Computed values

interstitial H in the SiO2/Si(110) interface region, 0.2 Å into Si from interface 1, 1 Si bonds at q = +1, 1 Si bonds at q = -1 by HSE06 (remark: one site in one model; shallow levels aren't counted; its depth differs with its charge) → q(EF = E_VBM), Si 1 e, thermodynamically stable charge state for EF at the Si CBM -1 e
gas-phase reaction MoFCl4 → MoFCl3 + Cl by a collision-limit estimate on ωB97M-V//PBE0-D3(BJ) (remark: not checked against measurements) → log10 of an upper bound on the high-pressure rate constant in s⁻¹ at 200 °C -3.7, log10 of an upper bound on the high-pressure rate constant in s⁻¹ at 300 °C -0.1, log10 of an upper bound on the high-pressure rate constant in s⁻¹ at 400 °C 2.4
cubic germanium (Fd-3m), struck Ge lattice atom, 4-fold coordinated by Ge, 144 atoms in the cell, 0 K, knock-on direction ≈3° from [100] and 52° from an outward bond vector, Ge atom 1.5 Å ahead and 1.9 Å off that line, one run with recoil energy 17.2 eV by r²SCAN (remark: not checked against measurements) → highest potential energy of any trajectory frame, referenced to the ideal crystal 14.85 eV
an isolated pair of neutral Al and Pd atoms, lowest electronic state found, relative to the separate atoms by scalar-relativistic MP2 (remark: not checked against measurements) → pair potential V(r) at r = 0.5 Å 1133.3 eV, pair potential V(r) at r = 0.6 Å 645.7 eV, pair potential V(r) at r = 0.7 Å 390.8 eV, pair potential V(r) at r = 0.8 Å 245.3 eV, pair potential V(r) at r = 0.9 Å 155.5 eV, pair potential V(r) at r = 1 Å 97.02 eV
amorphous InGaZnO4 cooled from the melt at 270 K/ps, H atom (of a hydroxyl; nearest O at 0.974 and 1.82 Å; its O has Ga at 1.86 Å (which has 4 O)) at interstitial H (charge -1; as a hydroxyl; nearest metals Ga at 2.2 Å, Ga at 2.3 Å, Ga at 2.6 Å, Zn at 2.7 Å and Ga at 2.8 Å) by HSE06 on r2SCAN geometries (remark: such values missed their lab check, which had only other elements; a learned potential made the glass; metals trap two of the electrons, and in HSE06 such forms are almost never as stable as charge +1; includes a lasting rearrangement of the glass) → ²H quadrupolar coupling constant (C_Q) 0.265 MHz, quadrupole asymmetry parameter η 0.12
clean W(110), reaction Mo(C6H6)2 → Mo(C6H6)* + C6H6* at a full inhibitor layer of acetic acid (bound by AcOH → C2H3O2* + ½ H2; 7.4 per nm²), less one molecule per cell,, 1.48 nm² surface unit cell by optB88-vdW//r2SCAN+rVV10 (remark: not checked against measurements; a lower path may exist; a structure isn't fully relaxed; a surface atom is drawn up, over an unknown barrier; from a constrained structure, not a true saddle; the inhibitors move aside, over an unknown barrier) → apparent barrier (transition state vs. separated reactants) 7.91 eV, shift of the transition-state energy by the inhibitor, inhibited less uninhibited surface, each at its best site 10.68 eV
fluorinated monoclinic HfO2(-111), with 18.3 F per nm², reaction Hf(acac)2* + F* + Sn(acac)2(g) → Hf(acac)3* + SnF(acac)(g) at a top Hf atom (originally bonded to already come out onto the surface, 6.3 Å from its site, and has 6 F), in a rebuilt form of the surface, 1.31 nm² cell by RPBE//r2SCAN+rVV10 (remark: not checked against measurements; crowded by its periodic images; the surface has many rebuilt forms, and lower ones may exist; the surface is metastable, as it has a lower form) → ligand uptake energy (negative = exothermic) 0.42 eV
aqueous-phase Si–O bond cleavage by H2O, aided by H3PO4, in the SiO_xN_y model cluster Si(NH2)3-OSiH3, 1 M etchant, 3 more waters treated explicitly, associative channel by ωB97M-V/C-PCM//B3LYP-D4 (remark: this method missed its lab check; probably overstates the barrier, as another protonated group would leave first) → effective activation Gibbs energy at 25 °C (maximum rise above the lowest preceding minimum, reactants and off-path minima included) 110.6 kJ mol⁻¹, log10 of the reaction rate per bond in 1/s from the Eyring equation at 25 °C with 1 M etchant -6.6
amorphous HfO2 with 6.7 OH per nm², reaction O-H* + Hf(OtBu)4 → O-Hf(OtBu)3* + tBuOH (Hf(OtBu)4 = tetrakis(tert-butoxo)hafnium), 2.39 nm² cell by rev-vdW-DF2//r2SCAN+rVV10 (remark: r2SCAN+rVV10 missed its lab check on barriers; one patch of a glass that a learned potential made) → ΔE‡ (from the adsorbed state) 0.34 eV, apparent barrier (transition state vs. separated reactants) -1.50 eV
gaseous Hf(NH2)(NMe2)⁻, doublet, anion of: amido(dimethylamido)hafnium by ωB97X-D3(BJ) (remark: more diffuse functions might bind the anion more) → zero-point energy EZP 2.811 eV
HF_ads → F_ads + H_ads on Mo3Si(110), Si-terminated by harmonic transition-state theory on r2SCAN+rVV10//rev-vdW-DF2 (remark: the same calculation in rev-vdW-DF2 missed its lab check on barriers) → decadic logarithm of the forward rate coefficient in s⁻¹ at 200 °C 8.7, decadic logarithm of the forward rate coefficient in s⁻¹ at 300 °C 9.2, decadic logarithm of the forward rate coefficient in s⁻¹ at 400 °C 9.6, log10 of the reverse reaction rate per site in s⁻¹ at unit coverages and 300 °C 0.8, base-10 logarithm of the reactive sticking coefficient at 300 °C -2.3
bare TiN(100), diethyl disulfide adsorbed, 1.16 nm² cell by optB88-vdW//r2SCAN+rVV10 (remark: not checked against measurements) → ΔE_ads for the molecularly adsorbed state (negative = stable) -1.09 eV
isolated system of one neutral palladium atom and one neutral platinum atom, in the lowest electronic state located by scalar-relativistic r2SCAN → E(next) − E(lowest) for the electron configurations found at R = 1.6 Å 0.24 eV, E(next) − E(lowest) for the electron configurations found at R = 1.8 Å 0.13 eV, E(next) − E(lowest) for the electron configurations found at R = 2 Å 0.02 eV, E(next) − E(lowest) for the electron configurations found at R = 2.2 Å 0.02 eV
A-type lanthana, O_i, charge +1, spin 1/2, about Ci symmetry, nucleus: La with 7 O at 2.28 to 2.73 Å, 2.55 Å from the atom with the most spin, mean of 2 alike by HSE06 (remark: this charge is never the stable one; the isotropic part lacks core polarization) → isotropic part of the ¹³⁹La hyperfine tensor 17.1 MHz, lanthanum-139 axial hyperfine parameter b (with A∥ = a + 2b) 20.7 MHz
RhI3 on Al/Rh-terminated RhAl(110) by detailed balance with unit sticking on optB88-vdW//rev-vdW-DF2 (remark: the same calculation in rev-vdW-DF2 missed its lab check on binding energies; some starts fell apart, so it may be short-lived) → base-10 logarithm of the desorption rate constant in s⁻¹ at 200 °C -45.4, base-10 logarithm of the desorption rate constant in s⁻¹ at 300 °C -34.4, base-10 logarithm of the desorption rate constant in s⁻¹ at 400 °C -26.7
Si(001)-(2×1):H with rebonded SB steps, reaction SiH2(g) + H* → SiH3* (insertion in a surface bond) at a surface Si atom that is rebonded to a step, surface cell area 4.73 nm² by rev-vdW-DF2//r2SCAN+rVV10 (remark: not checked against measurements; a structure isn't fully relaxed) → E_rxn (product vs. separated reactants) -2.75 eV
clean Ru(0001), reaction [S]* + HfCp(NMe2)3 → NMe2* + [S]Hf(C5H5)(NMe2)2* (HfCp(NMe2)3 = (cyclopentadienyl)tris(dimethylamido)hafnium) at a full inhibitor layer of benzenethiol (bound by PhSH → C6H5* + S* + ½ H2; 1.9 per nm²), 10 Pa gas pressure, 1.57 nm² cell by transition-state theory on r2SCAN+rVV10 (remark: not checked against measurements; from a constrained structure, not a true saddle; the product can fall back, so it assumes a further step that takes 1 s; with estimated vibrations) → base-10 logarithm of the per-site net rate in s⁻¹ at 150 °C, assuming no competing reactions -18.0, base-10 logarithm of the per-site net rate in s⁻¹ at 250 °C, assuming no competing reactions -18.3, base-10 logarithm of the per-site net rate in s⁻¹ at 350 °C, assuming no competing reactions -18.6
an O vacancy with added NH near the interface of amorphous SiO2 on amorphous InGaZnO4 (model 2), 3.2 Å into the amorphous InGaZnO4 from interface 1 by r²SCAN (remark: one site in one model; the passivant doesn't stay bonded at the defect; includes a wider rearrangement of the stack; not checked against measurements) → binding energy (positive if bound) relative to a free NH radical, charge +1 before and after 4.22 eV
reactant complex of the gas-phase ligand exchange Ru(C2H5)Cp(CO)2 + AlI3 → RuCpI(CO)2 + Al(C2H5)I2, spin multiplicity 1 by ωB97X-D3(BJ) → ΔS with respect to the free reactants at 298 K and 1 bar -188.5 J/(mol K), length of the extra oxygen-aluminum bond connecting the two reaction partners 1.97 angstrom, bond order (Mayer) of the additional O···Al bonding interaction between the reactants 0.50, Hirshfeld charge of the first reactant fragment 0.24 e
gas-phase reaction Si(CH3)3(OCH3) + B(OH)(OSiH3)2 → Si(CH3)3(OB(OSiH3)2) + CH3OH, second reactant: a molecular model of boron's hydroxyl; surface modeled: silica by PBE0-D3(BJ)//ωB97X-D3(BJ) (remark: not checked against measurements) → activation enthalpy ΔH‡ at 298 K for the singlet pathway from isolated reactants 104.0 kJ mol⁻¹
gas-phase reaction InBr3(NCMe) → InBr3 + MeCN, NCMe: acetonitrile by a collision-limit estimate on PBE0-D3(BJ) (remark: not checked against measurements) → log10 of an upper bound on the high-pressure rate constant in s⁻¹ at 200 °C 8.5, log10 of an upper bound on the high-pressure rate constant in s⁻¹ at 300 °C 10.0, log10 of an upper bound on the high-pressure rate constant in s⁻¹ at 400 °C 11.0
Gd-doped wurtzite AlN with Gd on 16.7% of cation sites, (0001) epitaxial film, -3% biaxial strain, alloy modeled by one Al40Gd8N48 SQS by PBEsol (remark: the same calculation in r2SCAN+rVV10 missed its lab check) → electronic dielectric constant in the basal plane 5.29, high-frequency dielectric constant parallel to the c axis 5.48
Co substituting for Si at the Σ3 (112)[1-10] symmetric tilt grain boundary in fluorite CoSi2, areal solute density 0.96 atoms/nm² by LDA + Landauer transport (remark: the same calculation in r2SCAN missed its lab check on pure metals' clean boundaries; what a magnetic solute adds depends strongly on the functional; the functionals differ on the solute's moment; may not be converged) → spin-up RA product 3.24 fΩ m², spin-resolved specific resistance (spin down) 3.18 fΩ m²
gas-phase dissociative electron attachment e⁻ + GeH3(OiPr) → GeH2(OiPr)⁻ + H by CCSD(T)//ωB97X-D3(BJ) (remark: not checked against measurements) → thermodynamic energy threshold E_thr at 0 K 1.68 eV